{"compound": "NbHfCN", "space_group": "#123", "system": "(001) in-plane biaxial strain of +1.5%", "method": "DFT (PBEsol)", "electronic density of states near the Fermi level (within about 0.2 eV) [states/eV per atom]": 0.353, "⟨vF⟩ [10⁵ m/s]": 8.017, "total energy per atom referenced to zero strain [meV atom⁻¹]": 10.90, "avg. in-plane stress (+ = tension) [GPa]": 10.21}
{"compound": "CoFe", "space_group": "Pmm2", "system": "-3% biaxial strain in the (001) plane, other dimensions held", "method": "DFT (PBEsol)", "remark": "doubtful", "electronic density of states near the Fermi level (within about 0.2 eV) [states/eV per atom]": 0.963, "total energy per atom referenced to zero strain [meV atom⁻¹]": 35.84}